Computed values

r2SCAN predicts that a neutral Pt-on-Al antisite (Pt_Al) (5-fold site) in BaPtAl₆ (space group P4/mmm) (supercell size: 32 atoms) has a mean outward shift of the defect site's first shell of neighbours of -0.124 Å and a largest shift of a host atom of 0.130 Å. PBEsol predicts that a neutral Ir vacancy (site 1 of 2) in WFeIr6 (space group P4/mmm) (32-atom cell) has a mean outward shift of the defect site's first shell of neighbours of -0.021 Å and a largest shift of a host atom of 0.046 Å. HSE06 gives a neutral O-site vacancy (V_O) (site 2 of 2) in La₂Hf₃O₉ (space group I23) (supercell size: 28 atoms) a mean outward shift of the defect site's first shell of neighbours of 0.031 Å and a largest shift of a host atom of 0.056 Å. r²SCAN+rVV10 predicts that a neutral Ge-site vacancy (V_Ge) (site 2 of 2) in SnGe₂Te₃ (space group P3m1) (supercell size: 24 atoms) has a mean outward shift of the defect site's first shell of neighbours of 0.020 Å and a largest shift of a host atom of 0.372 Å. r2SCAN gives a neutral Ba-site vacancy (V_Ba) in BaYCu₂Ge₂ (space group P-3m1) (supercell size: 24 atoms) a mean outward shift of the defect site's first shell of neighbours of 0.023 Å and a largest shift of a host atom of 0.073 Å. r2SCAN predicts that a neutral Ge-site vacancy (V_Ge) in Hf₅Ge₃N (space group P6₃/mcm) (supercell size: 36 atoms) has a mean outward shift of the defect site's first shell of neighbours of -0.023 Å and a largest shift of a host atom of 0.111 Å. PBEsol predicts that a neutral Si-on-Ir antisite in ThIrSi3 (space group I4mm) (under -2% of biaxial strain in the (001) plane (on the ordered crystal's own axes), 25-atom cell) has a mean outward shift of the defect site's first shell of neighbours of 0.028 Å and a largest shift of a host atom of 0.283 Å. r2SCAN gives a neutral La-on-Pt antisite (La_Pt) (4-fold site) in La₂Pt₃InGe₄ (space group P-4m2) (supercell size: 30 atoms) a mean outward shift of the defect site's first shell of neighbours of 0.213 Å and a largest shift of a host atom of 0.234 Å. PBEsol predicts that a neutral Pu vacancy (4-fold site) in Pu3Al (space group P4mm) (32-atom cell) has a mean outward shift of the defect site's first shell of neighbours of -0.146 Å and a largest shift of a host atom of 0.146 Å. r2SCAN gives a neutral O-site vacancy (V_O) (next to 2 Fe) in barium iron tantalate (space group P4/mmm) (supercell size: 30 atoms) (remark: not the ground state) a mean outward shift of the defect site's first shell of neighbours of 0.106 Å and a largest shift of a host atom of 0.148 Å. r2SCAN gives a neutral Mg-site vacancy (V_Mg) in MgSc₂RuC (space group P4/mmm) (supercell size: 30 atoms) a mean outward shift of the defect site's first shell of neighbours of -0.092 Å and a largest shift of a host atom of 0.150 Å. r²SCAN+rVV10 predicts that a neutral S-on-Cl antisite (S_Cl) in Mn₂SCl₂ (space group C2/m) (supercell size: 30 atoms) has a mean outward shift of the defect site's first shell of neighbours of -0.112 Å and a largest shift of a host atom of 0.152 Å. HSE06 gives a neutral Se-site vacancy (V_Se) (site 1 of 2) in Zn₃SSeTe (space group Pm) (supercell size: 24 atoms) a mean outward shift of the defect site's first shell of neighbours of -0.186 Å and a largest shift of a host atom of 0.754 Å. r²SCAN+rVV10 predicts that a neutral W-site vacancy (v_W) (site 1 of 2) in W₂MoVSe₈ (space group Pmm2) (supercell size: 24 atoms) has a mean outward shift of the defect site's first shell of neighbours of 0.007 Å and a largest shift of a host atom of 0.090 Å. r2SCAN predicts that a neutral Ga-site vacancy (V_Ga) (site 3 of 3) in Ga₃BN₃P (space group P3m1) (supercell size: 32 atoms) has a mean outward shift of the defect site's first shell of neighbours of 0.148 Å and a largest shift of a host atom of 0.170 Å. r2SCAN gives a neutral Pt-on-Ag antisite (site 2 of 7) in PtPdAg14 (space group Amm2) (32-atom cell) a mean outward shift of the defect site's first shell of neighbours of -0.016 Å and a largest shift of a host atom of 0.022 Å.